Calculated properties

ThCr2Si2-type GdIr2Si2, +1% (001) biaxial strain; PBEsol; strain perpendicular to the (001) plane -0.638 %
LaAgMo2O8 (I-4), -1.5% (001) biaxial strain; r2SCAN; strain perpendicular to the (001) plane 1.553 %
TiMo7 (P4/mmm), -3% (001) biaxial strain; r2SCAN; strain perpendicular to the (001) plane 2.170 %
Hf3Si2 (P4/mbm), -1% (001) biaxial strain; r2SCAN; strain perpendicular to the (001) plane 0.816 %